Computed values

amorphous Al2O3 with 7.2 F/nm², reaction AlI* + F* + SiI4(g) → AlI2* + SiFI3(g) at a top Al atom (originally bonded to 2 O and 2 F), 1.11 nm^2 surface supercell
functional: r2SCAN+rVV10
remark: not checked against measurements; a state may be metastable; one patch of a glass that a learned potential made; the surface is metastable, as it has a lower form
ligand-uptake reaction energy: -0.03 eV